Relaxed structures from a DFT study of C on O's site next to La on Hf's site in HfO2 (Pca21)

They can include metastable forms and reference structures, such as a clean host or a free molecule. Learned potentials proposed many of the starting structures, and made any amorphous part.

A periodic cell (CHf47LaO95, charge -1), relaxed in DD-r2SCAN (21.2% exact exchange):
144
Lattice="-5.2256 -10.0338 5.043 -5.2256 5.0169 -10.086 5.2256 -5.0169 -10.086" pbc="T T T"
La 0.031 -1.123 -17.452
O -1.378 -4.79 -16.402
O -1.553 0.245 -16.224
O -0.777 -2.164 -15.473
Hf -2.445 -6.148 -15.147
Hf 0.189 -3.842 -15.078
Hf -2.518 -1.195 -15.043
O -3.829 -5.163 -13.893
O -1.214 -4.772 -13.863
O -3.883 -0.177 -13.847
O -1.293 0.145 -13.751
O -4.463 -7.774 -13.416
O -1.898 -7.047 -13.314
O -4.538 -2.857 -13.315
O 0.697 -2.912 -13.232
O -1.997 -2.127 -13.135
Hf -2.649 -8.836 -12.763
Hf -5.394 -6.183 -12.646
Hf -0.145 -6.151 -12.605
Hf -2.782 -3.873 -12.579
Hf 2.471 -3.838 -12.573
Hf -0.169 -1.206 -12.567
Hf -2.798 1.159 -12.586
O -1.256 -9.797 -11.409
O 3.855 -4.837 -11.357
O -3.981 -5.291 -11.348
O 1.235 -5.213 -11.33
O -1.386 -4.841 -11.334
O -3.992 -0.219 -11.348
O -1.389 0.201 -11.297
C -3.82 -9.558 -11.164
O -0.717 -7.183 -10.802
O -5.915 -7.11 -10.819
O 1.93 -2.875 -10.754
O -5.907 -2.162 -10.783
O -3.301 2.167 -10.831
O -3.279 -8.17 -10.687
O -3.311 -2.921 -10.739
O -0.673 -2.169 -10.733
Hf -2.422 -11.089 -10.089
Hf 0.205 -8.873 -10.111
Hf -2.43 -6.249 -10.072
Hf -5.061 -3.873 -10.087
Hf 0.178 -3.874 -10.069
Hf -2.435 -1.201 -10.091
Hf -5.047 1.15 -10.103
Hf 2.817 -6.182 -10.047
Hf -5.302 -8.768 -9.9
O -1.252 -4.873 -8.853
O 3.931 -4.689 -8.855
O -1.225 -9.822 -8.84
O -3.847 -5.244 -8.839
O 1.365 -5.241 -8.807
O -6.466 -4.825 -8.84
O -3.818 -0.307 -8.829
O -6.437 0.169 -8.846
O -1.225 0.183 -8.807
O -3.868 -10.275 -8.706
O -4.451 1.998 -8.384
O -1.923 -12.185 -8.261
O 0.661 -7.899 -8.268
O -7.097 -7.227 -8.347
O -1.938 -7.187 -8.259
O 3.265 -7.222 -8.323
O 0.682 -2.883 -8.255
O -1.908 -2.18 -8.261
O -7.133 -2.149 -8.266
O -4.527 -7.854 -8.175
O -4.56 -2.909 -8.238
Hf -0.181 -11.199 -7.569
Hf 2.438 -8.861 -7.586
Hf -5.403 -6.151 -7.559
Hf -0.174 -6.201 -7.556
Hf -2.788 -3.863 -7.585
Hf 2.439 -3.862 -7.551
Hf -8.017 -3.832 -7.578
Hf -5.378 -1.163 -7.568
Hf -0.166 -1.18 -7.559
Hf -2.778 1.154 -7.596
Hf -2.807 -8.89 -7.541
O 1.211 -10.228 -6.317
O -1.398 -9.842 -6.311
O -9.226 -5.201 -6.34
O -4.001 -5.211 -6.31
O 1.163 -5.2 -6.29
O -6.613 -4.804 -6.33
O -1.413 -4.817 -6.318
O -3.979 -0.156 -6.301
O -1.393 0.215 -6.289
O -4.017 -10.24 -6.246
O -3.418 2.342 -5.864
O -0.705 -12.181 -5.761
O 1.888 -7.872 -5.776
O -5.908 -7.166 -5.763
O -8.513 -2.826 -5.79
O -3.296 -2.846 -5.768
O -3.302 -7.895 -5.71
O -0.706 -7.167 -5.737
O 1.881 -2.816 -5.75
O -5.905 -2.122 -5.734
O -0.702 -2.138 -5.749
Hf 0.166 -8.866 -5.054
Hf -7.645 -6.189 -5.08
Hf -5.023 -3.819 -5.066
Hf 0.177 -13.862 -5.046
Hf -2.452 -11.203 -5.026
Hf -5.065 -8.87 -5.03
Hf -2.445 -6.184 -5.044
Hf 0.156 -3.833 -5.045
Hf -2.433 -1.156 -5.045
O -8.919 -5.083 -3.9
O -3.841 -10.235 -3.765
O -1.228 -9.827 -3.8
O -3.813 -5.193 -3.793
O -6.371 -4.834 -3.837
O -1.226 -4.819 -3.794
O -3.811 -0.185 -3.776
O -1.215 0.204 -3.785
O -1.938 -12.154 -3.187
O -4.532 -7.886 -3.219
O -7.139 -7.151 -3.247
O -1.927 -7.162 -3.216
O 0.703 -2.852 -3.227
O -4.529 -2.846 -3.237
O -1.909 -2.155 -3.247
Hf -2.786 -8.861 -2.525
Hf -5.368 -6.178 -2.528
Hf -0.18 -6.187 -2.522
Hf -2.77 -3.841 -2.526
Hf -0.165 -1.161 -2.525
O -4.014 -10.209 -1.269
O -1.384 -9.804 -1.276
O -3.951 -5.232 -1.274
O -1.388 -4.831 -1.279
O -3.307 -7.882 -0.699
O -5.938 -7.159 -0.717
O -3.318 -2.846 -0.727
O -0.69 -2.17 -0.724
Hf -2.463 -11.171 -0.028
Hf -5.069 -8.845 -0.008
Hf -2.427 -6.189 -0.005
O -3.835 -10.223 1.242
O -3.835 -5.216 1.241
O -4.536 -7.868 1.806

A periodic cell (CHf47LaO95, charge +1), relaxed in r2SCAN:
144
Lattice="-5.2462 -10.0603 5.0588 -5.2462 5.0301 -10.1176 5.2462 -5.0301 -10.1176" pbc="T T T"
La -0.002 -1.138 -17.47
O -1.374 -4.787 -16.445
O -1.575 0.28 -16.25
O -0.788 -2.169 -15.51
Hf -2.44 -6.158 -15.21
Hf 0.188 -3.864 -15.128
Hf -2.551 -1.197 -15.095
O -3.855 -5.23 -13.931
O -1.217 -4.814 -13.892
O -3.902 -0.184 -13.875
O -1.315 0.102 -13.752
O -1.903 -7.141 -13.371
O -4.5 -7.882 -13.285
O -4.576 -2.892 -13.347
O 0.733 -2.861 -13.312
O -2.048 -2.176 -13.183
Hf -2.626 -8.834 -12.693
Hf -5.436 -6.181 -12.705
Hf -0.134 -6.177 -12.638
Hf -2.827 -3.92 -12.612
Hf 2.489 -3.861 -12.61
Hf -0.276 -1.297 -12.572
Hf -2.841 1.162 -12.601
O -1.272 -9.868 -11.432
O -3.997 -5.329 -11.369
O 1.236 -5.23 -11.364
O -1.386 -4.849 -11.365
O 3.866 -4.834 -11.367
O -4.022 -0.214 -11.368
O -1.417 0.187 -11.316
O -0.759 -7.233 -10.864
O -5.995 -7.073 -10.902
O -3.315 2.192 -10.86
O -3.329 -2.939 -10.771
O 1.927 -2.874 -10.807
O -5.919 -2.156 -10.796
O -0.698 -2.183 -10.774
C -3.824 -9.601 -10.669
O -3.326 -8.19 -10.676
Hf -2.249 -11.274 -10.149
Hf 0.227 -8.889 -10.137
Hf -2.427 -6.202 -10.087
Hf 2.834 -6.197 -10.067
Hf -5.091 -3.878 -10.112
Hf 0.192 -3.89 -10.094
Hf -2.481 -1.203 -10.104
Hf -5.078 1.16 -10.122
Hf -5.538 -8.637 -9.821
O -3.801 -10.083 -9.233
O -1.182 -9.867 -8.865
O -1.251 -4.872 -8.875
O -6.501 -4.848 -8.854
O 3.954 -4.713 -8.851
O -6.458 0.173 -8.863
O -3.864 -5.258 -8.844
O 1.376 -5.243 -8.829
O -3.839 -0.294 -8.845
O -1.228 0.199 -8.845
O -7.068 -7.326 -8.468
O -4.461 2.035 -8.406
O -1.919 -12.205 -8.29
O 0.672 -7.905 -8.3
O -1.929 -7.188 -8.293
O 3.288 -7.235 -8.335
O -4.582 -2.913 -8.259
O 0.68 -2.882 -8.292
O -7.168 -2.157 -8.271
O -1.926 -2.178 -8.287
O -4.547 -7.879 -8.159
Hf -0.133 -11.225 -7.579
Hf -2.751 -8.87 -7.601
Hf 2.457 -8.883 -7.612
Hf -0.155 -6.202 -7.569
Hf -5.426 -6.144 -7.552
Hf -2.805 -3.86 -7.591
Hf -8.053 -3.832 -7.568
Hf 2.442 -3.847 -7.575
Hf -5.399 -1.164 -7.59
Hf -0.184 -1.177 -7.608
Hf -2.781 1.154 -7.629
O -4.017 -10.277 -6.504
O 1.235 -10.252 -6.329
O -1.389 -9.862 -6.348
O -9.275 -5.21 -6.287
O -4.024 -5.224 -6.312
O 1.167 -5.203 -6.298
O -6.651 -4.823 -6.324
O -1.422 -4.83 -6.333
O -3.991 -0.154 -6.315
O -1.391 0.224 -6.304
O -3.422 2.345 -5.885
O -3.291 -7.934 -5.759
O 1.893 -7.89 -5.793
O -5.948 -7.185 -5.771
O -0.705 -7.189 -5.761
O -8.559 -2.829 -5.766
O -3.308 -2.847 -5.778
O 1.883 -2.803 -5.771
O -5.93 -2.124 -5.75
O -0.706 -2.138 -5.778
O -0.678 -12.213 -5.749
Hf -2.449 -11.234 -5.088
Hf -5.076 -8.911 -5.118
Hf 0.168 -8.883 -5.071
Hf -2.449 -6.201 -5.062
Hf -5.043 -3.815 -5.069
Hf 0.153 -3.827 -5.054
Hf -2.434 -1.154 -5.059
Hf 0.184 -13.896 -5
Hf -7.682 -6.197 -5.044
O -3.874 -10.273 -3.877
O -1.251 -9.842 -3.835
O -3.816 -5.203 -3.802
O -8.922 -5.084 -3.782
O -6.389 -4.813 -3.813
O -1.226 -4.827 -3.801
O -3.823 -0.17 -3.778
O -1.21 0.213 -3.782
O -4.536 -7.907 -3.297
O -1.947 -12.181 -3.24
O -7.15 -7.16 -3.224
O -1.934 -7.175 -3.227
O -4.534 -2.843 -3.245
O 0.711 -2.847 -3.227
O -1.907 -2.152 -3.25
Hf -2.801 -8.883 -2.582
Hf -5.343 -6.196 -2.581
Hf -0.186 -6.208 -2.524
Hf -2.767 -3.847 -2.53
Hf -0.17 -1.159 -2.504
O -4.02 -10.246 -1.312
O -1.386 -9.795 -1.301
O -3.973 -5.244 -1.275
O -1.4 -4.844 -1.275
O -5.869 -7.227 -0.751
O -3.298 -7.921 -0.718
O -3.331 -2.842 -0.725
O -0.701 -2.174 -0.716
Hf -2.492 -11.156 -0.054
Hf -5.048 -8.917 -0.005
Hf -2.436 -6.219 -0.006
O -3.841 -10.261 1.276
O -3.831 -5.23 1.253
O -4.545 -7.892 1.811

A periodic cell (CHf47LaO95, net moment 1 μB), relaxed in r2SCAN:
144
Lattice="-5.2462 -10.0603 5.0588 -5.2462 5.0301 -10.1176 5.2462 -5.0301 -10.1176" pbc="T T T"
La 0.014 -1.126 -17.504
O -1.381 -4.792 -16.455
O -1.568 0.255 -16.261
O -0.783 -2.167 -15.526
Hf -2.448 -6.155 -15.21
Hf 0.185 -3.853 -15.13
Hf -2.54 -1.202 -15.095
O -3.844 -5.197 -13.935
O -1.215 -4.785 -13.907
O -3.904 -0.184 -13.886
O -1.32 0.125 -13.773
O -4.481 -7.837 -13.402
O -1.897 -7.076 -13.382
O -4.56 -2.869 -13.358
O 0.714 -2.91 -13.286
O -2.004 -2.146 -13.179
Hf -2.593 -8.859 -12.827
Hf -5.415 -6.205 -12.689
Hf -0.141 -6.163 -12.653
Hf -2.804 -3.885 -12.623
Hf 2.482 -3.865 -12.611
Hf -0.176 -1.224 -12.613
Hf -2.829 1.156 -12.618
O -1.326 -9.856 -11.429
O -3.995 -5.311 -11.377
O 1.236 -5.23 -11.366
O -1.385 -4.842 -11.372
O 3.865 -4.85 -11.381
O -4.019 -0.222 -11.378
O -1.399 0.203 -11.328
C -3.873 -9.401 -11.163
O -0.753 -7.224 -10.866
O -5.954 -7.119 -10.861
O -3.318 2.175 -10.865
O -3.361 -8.137 -10.76
O -3.325 -2.932 -10.773
O 1.944 -2.882 -10.798
O -5.931 -2.166 -10.81
O -0.671 -2.172 -10.773
Hf -2.39 -11.184 -10.084
Hf 0.2 -8.888 -10.138
Hf -2.425 -6.206 -10.103
Hf 2.827 -6.2 -10.076
Hf -5.086 -3.88 -10.119
Hf 0.191 -3.874 -10.102
Hf -2.446 -1.205 -10.127
Hf -5.076 1.151 -10.132
Hf -5.406 -8.729 -9.836
O -1.219 -9.854 -8.86
O -3.863 -5.259 -8.855
O -1.254 -4.878 -8.882
O -6.495 -4.84 -8.859
O 3.953 -4.707 -8.872
O -3.83 -0.305 -8.855
O -6.461 0.171 -8.871
O -3.889 -10.281 -8.813
O 1.372 -5.253 -8.832
O -1.227 0.188 -8.835
O -7.094 -7.289 -8.412
O -4.476 2.015 -8.407
O -1.924 -12.223 -8.308
O 0.664 -7.913 -8.303
O -1.946 -7.219 -8.316
O 3.282 -7.237 -8.343
O -4.582 -2.915 -8.262
O 0.687 -2.885 -8.287
O -7.166 -2.155 -8.286
O -1.916 -2.185 -8.291
O -4.547 -7.877 -8.155
Hf -0.16 -11.227 -7.586
Hf -2.806 -8.915 -7.569
Hf 2.449 -8.882 -7.614
Hf -0.176 -6.216 -7.58
Hf -5.429 -6.15 -7.566
Hf -2.802 -3.863 -7.604
Hf 2.446 -3.87 -7.572
Hf -8.05 -3.84 -7.592
Hf -5.398 -1.164 -7.596
Hf -0.17 -1.181 -7.59
Hf -2.79 1.152 -7.632
O -4.028 -10.277 -6.302
O 1.218 -10.255 -6.335
O -1.403 -9.874 -6.331
O -9.27 -5.217 -6.338
O -4.02 -5.224 -6.32
O 1.16 -5.216 -6.308
O -6.646 -4.819 -6.337
O -1.425 -4.831 -6.339
O -3.994 -0.146 -6.319
O -1.401 0.228 -6.304
O -3.443 2.382 -5.896
O -0.697 -12.22 -5.775
O 1.894 -7.896 -5.796
O -5.935 -7.185 -5.775
O -0.711 -7.194 -5.765
O -8.546 -2.833 -5.789
O -3.306 -2.847 -5.787
O 1.884 -2.82 -5.769
O -5.924 -2.126 -5.759
O -0.706 -2.142 -5.771
O -3.306 -7.923 -5.727
Hf -5.082 -8.901 -5.064
Hf 0.164 -8.89 -5.069
Hf -7.676 -6.218 -5.088
Hf -2.455 -6.203 -5.059
Hf -5.033 -3.82 -5.084
Hf 0.153 -3.841 -5.062
Hf -2.436 -1.155 -5.063
Hf 0.181 -13.901 -5.047
Hf -2.457 -11.235 -5.046
O -8.933 -5.1 -3.881
O -3.855 -10.266 -3.791
O -1.231 -9.855 -3.812
O -3.82 -5.211 -3.796
O -6.372 -4.849 -3.841
O -1.229 -4.829 -3.803
O -3.822 -0.184 -3.787
O -1.214 0.205 -3.788
O -1.919 -2.161 -3.256
O -1.941 -12.191 -3.205
O -4.552 -7.91 -3.237
O -7.165 -7.172 -3.249
O -1.934 -7.186 -3.228
O -4.549 -2.85 -3.248
O 0.706 -2.856 -3.236
Hf -2.796 -8.888 -2.544
Hf -5.38 -6.211 -2.537
Hf -0.188 -6.206 -2.53
Hf -2.783 -3.85 -2.533
Hf -0.169 -1.167 -2.525
O -4.03 -10.241 -1.276
O -1.391 -9.823 -1.281
O -3.998 -5.237 -1.27
O -1.41 -4.847 -1.279
O -3.323 -7.901 -0.709
O -5.949 -7.187 -0.7
O -3.341 -2.849 -0.724
O -0.699 -2.181 -0.723
Hf -2.479 -11.192 -0.037
Hf -5.076 -8.886 -0.004
Hf -2.442 -6.21 -0.003
O -3.844 -10.257 1.259
O -3.846 -5.231 1.25
O -4.552 -7.892 1.817

A periodic cell (CHf47LaO95, charge -1), relaxed in r2SCAN:
144
Lattice="-5.2462 -10.0603 5.0588 -5.2462 5.0301 -10.1176 5.2462 -5.0301 -10.1176" pbc="T T T"
La 0.032 -1.126 -17.506
O -1.387 -4.8 -16.451
O -1.562 0.247 -16.274
O -0.779 -2.17 -15.519
Hf -2.454 -6.164 -15.198
Hf 0.191 -3.853 -15.126
Hf -2.528 -1.199 -15.092
O -3.84 -5.178 -13.936
O -1.215 -4.782 -13.904
O -3.894 -0.18 -13.889
O -1.294 0.147 -13.792
O -4.485 -7.796 -13.455
O -1.908 -7.067 -13.356
O -4.558 -2.864 -13.356
O 0.699 -2.919 -13.272
O -2.005 -2.134 -13.175
Hf -2.658 -8.861 -12.804
Hf -5.415 -6.2 -12.688
Hf -0.147 -6.167 -12.647
Hf -2.794 -3.883 -12.62
Hf 2.48 -3.848 -12.614
Hf -0.17 -1.209 -12.609
Hf -2.81 1.163 -12.628
O -1.265 -9.82 -11.443
O -4.001 -5.306 -11.382
O 1.235 -5.23 -11.364
O -1.396 -4.853 -11.368
O 3.866 -4.849 -11.39
O -4.012 -0.222 -11.382
O -1.398 0.204 -11.331
C -3.837 -9.583 -11.199
O -5.939 -7.13 -10.854
O -3.312 2.173 -10.865
O -0.717 -7.203 -10.835
O -3.323 -2.927 -10.772
O 1.94 -2.882 -10.786
O -5.928 -2.168 -10.816
O -0.673 -2.176 -10.767
O -3.292 -8.184 -10.717
Hf -2.429 -11.118 -10.124
Hf 0.209 -8.897 -10.145
Hf -2.438 -6.267 -10.105
Hf 2.829 -6.198 -10.081
Hf -5.08 -3.884 -10.122
Hf 0.18 -3.885 -10.103
Hf -2.444 -1.205 -10.126
Hf -5.066 1.153 -10.138
Hf -5.324 -8.787 -9.93
O -1.225 -9.847 -8.867
O -3.859 -5.261 -8.864
O -1.254 -4.884 -8.879
O -6.488 -4.835 -8.866
O 3.949 -4.698 -8.881
O -3.828 -0.311 -8.855
O -6.458 0.17 -8.872
O 1.374 -5.257 -8.832
O -1.226 0.186 -8.832
O -3.879 -10.305 -8.734
O -7.129 -7.244 -8.37
O 3.278 -7.241 -8.35
O -4.471 2.003 -8.41
O -1.932 -12.218 -8.287
O 0.663 -7.918 -8.294
O -1.947 -7.207 -8.283
O -4.58 -2.916 -8.263
O 0.684 -2.891 -8.281
O -7.163 -2.155 -8.291
O -1.916 -2.188 -8.287
O -4.548 -7.875 -8.197
Hf -0.183 -11.229 -7.596
Hf -2.819 -8.914 -7.567
Hf 2.448 -8.884 -7.612
Hf -5.426 -6.165 -7.584
Hf -0.175 -6.217 -7.582
Hf -2.801 -3.873 -7.611
Hf 2.449 -3.873 -7.578
Hf -8.05 -3.842 -7.604
Hf -5.399 -1.166 -7.594
Hf -0.168 -1.183 -7.586
Hf -2.79 1.156 -7.623
O -9.267 -5.217 -6.357
O -4.037 -10.269 -6.265
O 1.211 -10.256 -6.336
O -1.408 -9.867 -6.329
O -4.021 -5.227 -6.327
O 1.165 -5.215 -6.309
O -6.643 -4.814 -6.348
O -1.422 -4.827 -6.336
O -3.998 -0.158 -6.32
O -1.403 0.218 -6.307
O -3.429 2.35 -5.881
O -0.706 -12.214 -5.779
O 1.898 -7.892 -5.794
O -5.929 -7.184 -5.779
O -0.707 -7.186 -5.754
O -3.307 -2.853 -5.786
O -8.546 -2.832 -5.808
O 1.89 -2.823 -5.766
O -5.927 -2.128 -5.752
O -0.703 -2.144 -5.767
O -3.313 -7.915 -5.727
Hf 0.178 -13.899 -5.063
Hf 0.167 -8.889 -5.072
Hf -7.674 -6.206 -5.099
Hf -2.454 -6.201 -5.063
Hf -5.042 -3.828 -5.084
Hf 0.157 -3.843 -5.063
Hf -2.442 -1.158 -5.064
Hf -2.461 -11.233 -5.044
Hf -5.084 -8.893 -5.048
O -8.95 -5.098 -3.911
O -3.852 -10.264 -3.775
O -1.229 -9.851 -3.811
O -3.823 -5.208 -3.803
O -6.391 -4.846 -3.847
O -1.227 -4.83 -3.804
O -3.822 -0.186 -3.786
O -1.215 0.206 -3.795
O -7.17 -7.17 -3.256
O -1.919 -2.161 -3.257
O -1.947 -12.186 -3.196
O -4.551 -7.906 -3.229
O -1.936 -7.182 -3.226
O -4.549 -2.852 -3.246
O 0.703 -2.86 -3.236
Hf -2.797 -8.885 -2.536
Hf -5.39 -6.194 -2.539
Hf -0.181 -6.204 -2.533
Hf -2.781 -3.851 -2.536
Hf -0.167 -1.164 -2.536
O -4.035 -10.238 -1.271
O -1.394 -9.827 -1.279
O -3.971 -5.249 -1.277
O -1.398 -4.842 -1.282
O -3.319 -7.902 -0.701
O -5.96 -7.178 -0.72
O -3.329 -2.853 -0.729
O -0.691 -2.176 -0.725
Hf -2.473 -11.199 -0.031
Hf -5.089 -8.868 -0.011
Hf -2.435 -6.206 -0.007
O -3.846 -10.252 1.249
O -3.845 -5.231 1.246
O -4.555 -7.888 1.812
